compound, symmetry, system, method, remark, result
gaseous Fe(NO)⁺, -, "triplet, cation of: nitrosyliron", ωB97X-D3(BJ), -, Hirshfeld charge of the iron atom 0.89 e; Hirshfeld charge on the nitrosyl ligand 0.12 e; Fe Hirshfeld spin population 3.03; Hirshfeld spin population on the nitrosyl ligand -1.03
"TiN(111), with a full layer of F in the places of the next N", -, surface N atom (bonded to 6 Ti; 2.3 Å below the surface's top heavy atom; one of 12 alike), r2SCAN ΔSCF on r2SCAN+rVV10 geometries, "its lab check passed, but had no case like this; an idealized termination", "N 1s binding energy (referenced to the Fermi level, calibrated to one measured line) 397.65 eV; N 1s BE shift from the substrate signal 0.43 eV; initial-state contribution to the substrate-referenced nitrogen 1s binding-energy shift 0.31 eV; core-hole screening contribution to the N 1s BE shift relative to the substrate signal 0.12 eV"
BeO in the rock-salt structure, -, "stress-free, space group Fm-3m, pseudocubic axes a ≤ b ≤ c, single domain at 0 K and fixed strain", DFT (LDA), this method missed its lab check; the rock-salt cell is probably only metastable; the soft mode is very sensitive to the pseudopotentials, static κ along the a axis 232; static dielectric constant along b 232; static k value in the c direction 232
2H-molybdenum(IV) selenide, -, Al substitutional on Mo (Al_Mo), DFT-HSE06, not checked against measurements, ZPL of the conduction-band-to-defect transition (initial charge state 0) 0.89 eV; Franck-Condon shift dFC for capture of an electron by a center of charge 0 0.03 eV; emission peak energy for radiative electron capture in charge state 0 0.87 eV; 300 K emission peak width (FWHM) for capture of a CBM electron by the 0 charge state 0.09 eV
diamond cubic elemental silicon, Fd3̄m, "interstitial vanadium, charge +2, spin 3/2, about Td symmetry, nucleus: Si with 4 Si at 2.34 to 2.35 Å, 4.82 Å from the atom with the most spin, mean of 4 alike", PBEsol on HSE06 geometries, the isotropic part lacks core polarization, ²⁹Si Fermi contact term -5.93 MHz; anisotropic ²⁹Si hyperfine constant b (A∥ = a + 2b) -0.97 MHz
non-crystalline In–Ga–Zn oxide with [In]:[Ga]:[Zn] = 3:1:2, -, "O atom (bonded to 3 In and 1 Zn; 2.93 Å from the defect) at an O vacancy holding one H (charge -1; as H on metal; the missing O was bonded to 2 In and 2 Zn; nearest metals In at 1.3 Å, In at 1.7 Å, In at 2.8 Å, Zn at 3.8 Å and Ga at 3.8 Å)", DFT-r2SCAN, "such values missed their lab check; a learned potential made the glass; metals trap two of the electrons, and in HSE06 such forms are almost never as stable as charge +1", ¹⁷O quadrupolar coupling constant C_Q 1.00 MHz; quadrupolar asymmetry 0.66
"β-Ga₂O₃(2̄01) slab in vacuum (6 cation layers, bulk space group C2/m)", -, "orientation referred to a 12.2 Å × 3.0 Å × 5.8 Å cell, 2×1 periodic cell, after adsorption of 2 HCl per 45 Å² on each face", r2SCAN+rVV10, not checked against measurements, "γ_surf (mean of both faces, relative to the crystal and free HCl at 0 K) -0.16 J m-2; energy relative to the bulk β (C2/m) phase and free HCl at 0 K -36.3 meV per cation; adsorption energy per HCl relative to the bare film (negative if favorable) -2.025 eV"
gas-phase dissociation HfMeCl3⁺ → HfCl3⁺ + CH3, -, -, ωB97M-V//ωB97X-D3(BJ), not checked against measurements, ΔE_diss(0 K) 1.37 eV